We ran SOGGA11 on IrCoCuAl [F-43m] and found that its enthalpy of formation is -0.29 eV/atom.
When ScRhZnAu [Pmmm] is calculated with PET-MAD-S 1.6 (machine-learned potential), the bulk modulus K is 137 GPa.
We ran DFT (r2SCAN) on CsK2Br3 [P-3m1] and found that its electron band mass is 0.39 m₀.
When In2TaAsO8 [Cmmm] is calculated with HISS, the calculated direct band gap is 3.954 eV, the mh* (harmonic average over directions) is 1.774 m₀, the polycrystalline shear modulus in the Voigt-Reuss-Hill approximation is 102.4 GPa, the VRH-averaged elastic modulus E is 266.3 GPa, the Poisson's ratio (Voigt–Reuss–Hill average) is 0.300 and the polycrystalline P-wave velocity is 6.929 km s⁻¹.
When LaH2I [P-3m1] is calculated with r2SCAN+rVV10+SOC, the enthalpy of formation is -1.22 eV/atom.
When SrCuGe [P63/mmc] is calculated with hybrid DFT (HSE06) (remark: without LO-TO splitting), the ω_max(Γ) is 213 cm^-1.
When PdSi2 [I4/mcm] is calculated with DFT (PBEsol), the min. optical phonon freq. at Γ (imag. as negative) is 75.58 cm^-1.
When Y2ZnNiB2N2 [P-4m2] is calculated with HLE17, the electronic density of states near the Fermi level (within about 0.2 eV) is 0.336 states/eV per atom.